Formula  Space group  Case  Theory  Result
wolframite-type ScNbO4  P2/c  Zn substituting for Nb, 1 in 4  hybrid DFT (HSE06)  lattice constant a 4.800 Å; lattice constant b 5.711 Å; lattice constant c 5.118 Å; mean distance from the doped site to its 6 nearest neighbours 2.041 Å; change in volume per atom 0.866 %
orthorhombic Sc5Ge2Te2  #64  As incorporated on the Ge sublattice, sublattice concentration 1/8  DFT (r2SCAN)  lattice constant a 14.29 Å; lattice constant b 7.412 Å; lattice constant c 7.427 Å; mean distance from the doped site to its 9 nearest neighbours 2.848 Å; change in volume per atom -0.181 %
AuO  I41/a  N substituting for O, 1 in 16  DFT (r2SCAN)  lattice constant a 6.820 Å; lattice constant c 9.856 Å; mean distance from the doped site to its 3 nearest neighbours 1.975 Å; change in volume per atom 0.341 %
WNi12Zn3  P4/mmm  Co substituting for Ni (site 4 of 5), 4.17% Co  DFT (r2SCAN)  lattice constant a 3.561 Å; lattice constant c 14.07 Å; mean distance from the doped site to its 12 nearest neighbours 2.512 Å; change in volume per atom 0.007 %
SiS2  P21/c  Sn substituting for Si, 1 in 12  r2SCAN+D3(BJ)  lattice constant a 6.213 Å; lattice constant b 7.877 Å; lattice constant c 5.888 Å; mean distance from the doped site to its 4 nearest neighbours 2.398 Å; change in volume per atom 2.245 %
monoclinic intermetallic CoNi2Sn4  #12  -  DFT (r2SCAN)  lattice constant a 12.21 Å; lattice constant b 4.014 Å; lattice constant c 5.217 Å; density 8.762 g/cm³; mean distance to the nearest neighbour 2.561 Å; β of the conventional cell 105.1 °
orthorhombic hafnium manganese silicide HfMnSi  #62  -  DFT (PBEsol)  lattice constant a 6.450 Å; lattice constant b 3.619 Å; lattice constant c 7.506 Å
α-triphosphorus pentanitride  #15  Sn incorporated on the P sublattice (site 1 of 2), sublattice concentration 1/12  DFT (r2SCAN)  lattice constant a 8.238 Å; lattice constant b 5.892 Å; lattice constant c 9.358 Å; mean distance from the doped site to its 4 nearest neighbours 1.958 Å; change in volume per atom 3.993 %